{"formula": "hafnium zirconate", "sg": "Pc, No. 7", "case": "Y-on-Hf substitution complexed with an Y-on-Zr substitution (Y(Hf)–Y(Zr)), polar orthorhombic phase, Hf and Zr in alternate (001) planes, charge 0", "xc": "r2SCAN meta-GGA", "Bader effective charge of an individual O atom at a distance of 1.2 Å from the defect center [e]": -1.34, "Bader effective charge of an individual O atom at a distance of 1.8 Å from the defect center [e]": -1.35, "Bader effective charge of an individual O atom at a distance of 2.4 Å from the defect center [e]": -1.33, "average Bader charge of 2 O atoms 2.8 Å from the defect center [e]": -1.35, "Bader effective charge of an individual O atom at a distance of 2.9 Å from the defect center [e]": -1.33, "Bader effective charge of an individual O atom at a distance of 3.0 Å from the defect center [e]": -1.36}
{"formula": "orthorhombic titanium disilicide", "sg": "Cmcm, No. 63", "case": "interstitial P diffusion, at rest P takes a site of Si and pushes that atom out, at the highest saddle for diffusion within the (010) plane, P next to 4 Si and 1 Ti, host Si displaced off the lattice sites", "xc": "r2SCAN meta-GGA", "remark": "rough, from a coarse k-mesh", "V_rel [Å3]": 26.7}
{"formula": "Fe_5/TiO2(110) (rutile, clean surface)", "case": "lowest form found, unreacted with the surface", "xc": "rev-vdW-DF2", "remark": "the same calculation in r2SCAN+rVV10 missed its lab check; depends on the slab's thickness", "energy gain per atom on clustering of isolated adatoms (positive if clustering is favourable) [eV]": 0.51, "dissociation energy for loss of one atom as an isolated adatom [eV]": 0.62, "energy per atom above the bulk-metal reference [eV]": 1.63, "E_bind per atom, free-atom reference (positive = stable) [eV]": 3.40, "E_3 + E_2 − EN (adsorbed clusters, N the total number of atoms) [eV]": 1.42}
{"formula": "a-InGaZnO (In:Ga:Zn = 1:2:1)", "case": "Ga atom (with a share of the trapped electrons; neighbours O at 1.87, 1.88 and 1.88 Å; nearest metal Ga at 2.40 Å; 2.48 Å from the defect) at an O vacancy holding one H (charge -1; as H on metal; the missing O was bonded to 1 In and 2 Ga; nearest metals Ga at 1.7 Å, Ga at 2.1 Å, Ga at 2.5 Å, In at 3.2 Å and In at 3.4 Å)", "xc": "HSE06 on r2SCAN geometries", "remark": "such values missed their lab check; a learned potential made the glass; metals trap two of the electrons, and in HSE06 such forms are almost never as stable as charge +1; includes a lasting rearrangement of the glass", "C_Q (e²qQ/h) of ⁷¹Ga [MHz]": -15.5, "EFG asymmetry parameter η": 0.68}
{"formula": "V_Ge near the Al2O3/Ge(001) interface", "case": "3.3 Å into the Ge from interface 1, the upper (001) face of Ge against Al2O3, at a site bonded to 4 Ge", "xc": "TASK", "remark": "one site in one model; includes a wider rearrangement of the stack; the defect moves or rebonds away from this site; its rebonding leaves an atom further out short of a bond; not converged with the cell's size; a charge may be bound only by the small cell; the same calculation in HSE06 missed its lab check", "trap energy ET − EV for the 0/-1 transition, referenced to the Ge valence band [eV]": 0.38}
{"formula": "H3O⁺ acid hydrolysis of the Si-H bond in Si(SiH3)F2-H in aqueous solution (Si cluster model)", "case": "3 further explicit waters, etchant at 1 mol/L, associative path", "xc": "ωB97M-V/C-PCM//B3LYP-D4", "remark": "this method missed its lab check; probably too high, as the hydronium must stay beside the bond", "overall free-energy barrier ΔG‡ (25 °C, largest climb from the reactants or any earlier minimum) [kJ/mol]": 115.7, "log10(k_Eyring/s⁻¹) per bond at 25 °C with 1 mol/L etchant": -7.5}
{"formula": "monoclinic indium gallium zinc oxide", "sg": "P2/m, No. 10", "case": "W-on-In substitution complexed with an In-site vacancy (W(In)–V(In)), Ga and Zn ordered in rows, charge -1, spin 1/2, on the In site with 6 O at a mean 2.19 Å and the In site with 6 O at a mean 2.19 Å, about C1 symmetry, nucleus: In with 6 O at 2.15 to 2.25 Å, 3.35 Å from the atom with the most spin", "xc": "HSE06 hybrid DFT", "remark": "sensitive to the k-mesh; the isotropic part lacks core polarization", "¹¹⁵In HFC tensor principal value closest to zero [MHz]": 374, "indium-115 hyperfine tensor eigenvalue with the second-largest absolute value [MHz]": 376, "¹¹⁵In hyperfine A-tensor eigenvalue with the largest absolute value [MHz]": 388}
{"formula": "otherwise clean InSb(110) surface", "case": "reaction H2(g) + Cl* → H* + HCl(g) (exchange with a surface group; the molecule's H atom bonds to the surface group's Cl atom, and the rest of the molecule stays on the surface) at a surface In atom, a neighbouring Sb bears H, 1.80 nm² cell", "xc": "HSE06-D3(BJ)//r2SCAN+rVV10", "remark": "not checked against measurements", "precursor-state adsorption energy before reaction (negative = bound) [eV]": -0.12, "energy of the separated products relative to the separated reactants [eV]": 1.28, "energy of reaction from isolated reactants to adsorbed products, before any product desorbs [eV]": 0.74, "product desorption energy [eV]": 0.54}
{"formula": "Mo on the Ru site at the coincidence interface between RuAl(110) and Si-terminated 3C-SiC(111)", "case": "substituting on the most open Ru site, one solute atom per 1.64 nm², matched at 13:20 surface cells, rotated by 16.1°, SiC strained by 0.8% and -1.3%", "xc": "r2SCAN meta-GGA", "remark": "not checked against measurements; an idealized interface, with no sites tried inside the SiC; the host has moments that may be an artifact", "solute binding energy relative to a substitutional site in bulk RuAl, negative if bound [eV]": -0.37}
{"formula": "hydroxylated monoclinic HfO2(001), with 7.6 bridging OH per nm²", "case": "band of the O-H stretch of hydrogen-bonded OH bonded to two Hf (the higher in wavenumber of 2 such; one mode per cell) at the reacting site after the step O-H* + MoO2Cl2 → O-MoO2Cl* + HCl, 1.1 nm² cell", "xc": "rev-vdW-DF2", "remark": "not checked against measurements; the product may have lower forms", "out-of-plane IR intensity per cell [km/mol]": 1.8}
{"formula": "Ge4SeS3", "sg": "P-1", "case": "In on Ge's site, an ordered alloy, on the 2i site with 3 S neighbours at a mean 2.44 Å", "xc": "r2SCAN+rVV10 with HSE06 band edges", "remark": "a further charge may be stable; this method missed its lab check", "upper limit of the stable charge-state range [e]": 0.00, "lowest thermodynamically stable charge state [e]": -1}
{"formula": "CH3NCH2* on Si-terminated Mo3Si(110) precovered with 14.8 Si*/nm²", "case": "1.35 nm² cell", "xc": "rev-vdW-DF2", "remark": "the surface itself rearranges; the layer has a lower arrangement that the search missed", "q_ads (Bader) [e]": -1.23, "work function shift upon adsorption [eV]": -0.42, "wavenumber of the stiffest harmonic adsorbate mode [cm^-1]": 3004}
{"formula": "V_O near the Al2O3/Al0.25Ga0.75N(0001) interface", "case": "0.8 Å into the amorphous Al2O3 from interface 1, the Ga face, (0001), of Al0.25Ga0.75N against Al2O3, at a site bonded to 2 Al + 1 Ga", "xc": "HSE06 hybrid DFT", "remark": "one site in one model; a metastable level; a lower structure may be missing; this method missed its lab check", "Franck–Condon (vertical) charge transition level, +2 → +1, above the Al0.25Ga0.75N valence band edge [eV]": 3.70, "structural relaxation energy after vertical charging, q = +2 to q = +1 [eV]": 1.42, "Franck–Condon (vertical) charge transition level, +1 → +2, above the Al0.25Ga0.75N valence band edge [eV]": 0.86, "structural relaxation energy after vertical charging, q = +1 to q = +2 [eV]": 1.43, "configuration-coordinate difference ΔQ between the +2 and +1 charge states [amu^½ Å]": 4.7}
{"formula": "adsorbate-free rutile-type SnO2(110)", "case": "ordered monolayer of the thiol C12H10S (R-SH → RS* + H*, R = biphenyl-4-yl, H* on a surface anion), 2.33 molecules per nm², 1 per cell", "xc": "optB88-vdW on rev-vdW-DF2 geometries", "remark": "this kind of calculation missed its lab check; sensitive to the slab's thickness; such changes were mostly too negative", "Φ_coated − Φ_uncoated (step in E_vac at zero band bending) [eV]": -1.60}
{"formula": "a-GaZnO (Ga:Zn = 1:2)", "case": "hydroxyl's O at an O vacancy holding two H (charge +2)", "xc": "r2SCAN meta-GGA", "remark": "such values missed their lab check; a learned potential made the glass; some sites include a lasting rearrangement of the glass", "unsigned ¹⁷O QCC (C_Q), avg. of 7 sites [MHz]": 5.46, "smallest absolute ¹⁷O NQCC (C_Q) of 7 oxygen sites [MHz]": 4.32, "greatest magnitude of C_Q = e²qQ/h for ¹⁷O among 7 sites [MHz]": 6.32, "standard deviation (1σ) of the magnitude of the ¹⁷O quadrupolar coupling constant C_Q over 7 sites [MHz]": 0.77}
{"formula": "reaction Ti(N(CH3)2)(NH3)(Cp)* → Ti(N(CH3)2)(Cp)* + NH3* on N/Ti-terminated TiN(100)", "xc": "harmonic transition-state theory on r2SCAN+rVV10//rev-vdW-DF2", "remark": "the same calculation in rev-vdW-DF2 missed its lab check on barriers", "200 °C forward rate constant, log10(k/s⁻¹)": 12.8, "300 °C forward rate constant, log10(k/s⁻¹)": 12.8, "400 °C forward rate constant, log10(k/s⁻¹)": 12.8, "log10 of the reverse rate coefficient in s⁻¹ per surface site at 300 °C, for unit coverages of the reacting species": 8.6}
{"formula": "Br-Si(111) surface with each top Si atom singly terminated", "case": "etch step (*Si)3SiBr + H2O(g) → (*Si)3Si(OH) + HBr(g) (H2O replacing Br), 1.15 nm² cell", "xc": "transition-state theory on rev-vdW-DF2//r2SCAN+rVV10", "remark": "r2SCAN+rVV10 missed its lab check on barriers; a higher saddle may lie on the way", "log10 of the rate of passage through the TS in s⁻¹ per free site from the gas-phase reactant at 1 Torr and 25 °C": -21.4, "log10 of the rate of passage through the TS in s⁻¹ per free site from the gas-phase reactant at 1 Torr and 250 °C": -11.7, "log10 of the rate of passage through the TS in s⁻¹ per free site from the gas-phase reactant at 1 Torr and 600 °C": -6.4, "log₁₀ of the surface reaction rate constant k (s⁻¹) from the adsorbed state at 25 °C": -15.3}
{"formula": "orthorhombic molybdenum hemicarbide", "sg": "Pbcn, No. 60", "case": "Si-on-C substitution (Si(C))", "xc": "PBEsol on r2SCAN geometries", "remark": "not checked against measurements", "dissolution energy of Si with bulk Si and diamond as reference states [eV]": 3.24}
{"formula": "4H-SiC", "sg": "P63mc", "case": "Mg on Si's site next to interstitial H, on the quasi-cubic site of Si, net spin 2 μB at charge +1 and 1 μB at charge 0, in a metastable form at charge +1", "xc": "HSE06 + one-dimensional multiphonon theory", "remark": "near or past the s-wave limit, so it only shows fast capture; such values missed their lab check badly, and real capture can be far faster", "hole capture cross section by direct multiphonon emission at room temperature for the defect in charge state 0 [cm²]": 3.7e-14, "hole capture cross section by direct multiphonon emission at 150 K for the defect in charge state 0 [cm²]": 5.6e-14, "hole capture cross section by direct multiphonon emission at 450 K for the defect in charge state 0 [cm²]": 2.8e-14, "direct multiphonon rate coefficient for hole capture at room temperature into the defect with initial charge q = 0 [cm³/s]": 3.4e-07, "Ea(σp) near 300 K, q = 0 before capture [eV]": -0.02}
{"formula": "bare W(110)", "case": "band of the symmetric C-H stretch of CH3 bonded to C (2 modes per cell) at the reacting site after the step Ru(dmbd)(CO)3 → Ru(dmbd)(CO)2* + CO* (dmbd = 2,3-dimethylbutadiene), 1.1 nm² cell", "xc": "rev-vdW-DF2", "remark": "the product may have lower forms", "mean bond length ⟨r⟩ of the stretching bonds [Å]": 1.105}
{"formula": "MgO/ZnO superlattice (rock salt, (001) orientation)", "case": "1 and 1 cation planes in turn, stress-free, space group P4/mmm, pseudocubic axes a ≤ b", "xc": "r2SCAN+rVV10", "remark": "this method missed its lab check", "wavenumber of the soft transverse optical phonon polarised along a [cm^-1]": 191, "b-axis soft-mode frequency [cm^-1]": 191, "c-axis soft-mode frequency [cm^-1]": 269, "relative weight of the soft mode in the phonon part of the permittivity (E ∥ a)": 0.19, "soft-mode fraction of the ionic dielectric constant along b": 0.19, "soft-mode fraction of the ionic dielectric tensor component ε_ion,cc": 0.52}
{"formula": "aluminium nitride", "case": "Ca-on-Al substitution complexed with a Mg-on-Al substitution (Ca(Al)–Mg(Al)), charge +1, spin 3/2, about Cs symmetry, nucleus: Al with 4 N at 1.86 to 1.90 Å, 5.24 Å from the atom with the most spin, mean of 2 alike", "xc": "PBEsol on HSE06 geometries", "remark": "a state with opposed spins is lower; the ground state is unsure; the isotropic part lacks core polarization", "isotropic hyperfine parameter a for ²⁷Al [MHz]": -5.95, "²⁷Al anisotropic hyperfine constant b (A∥ = a + 2b) [MHz]": 0.17}
{"formula": "gas-phase oxidative addition WCp2 + CH3OH → WH(CH3O)Cp2", "xc": "transition-state theory with Eckart tunneling on ωB97M-V//ωB97X-D3(BJ)", "remark": "this method missed its lab check on rates; needs a change of spin, so may be far slower; another path, which needs no crossing of spins, may set the rate; may be far slower at low pressure; strong spin-orbit coupling is left out", "log10 of the HPL rate coefficient (cm³ molecule⁻¹ s⁻¹) on the singlet PES at 100 °C": -18.7, "log10 of the HPL rate coefficient (cm³ molecule⁻¹ s⁻¹) on the singlet PES at 200 °C": -17.9, "log10 of the HPL rate coefficient (cm³ molecule⁻¹ s⁻¹) on the singlet PES at 300 °C": -17.3, "log10 of the HPL rate coefficient (cm³ molecule⁻¹ s⁻¹) on the singlet PES at 400 °C": -16.9}
{"formula": "non-crystalline Ta3N5", "case": "one N2 molecule, at one cell's lowest site, centred 2.73 Å from the nearest atom of the undisturbed glass, closest contact N to Ta 2.56 Å", "xc": "r2SCAN+rVV10", "remark": "not checked against measurements; a learned potential made the glass; for the intact gas, which may also react with the glass", "ΔE_sol (free gas → dissolved state, negative if exothermic) [eV]": -0.13, "zero-point correction to the dissolution energy [eV]": 0.06}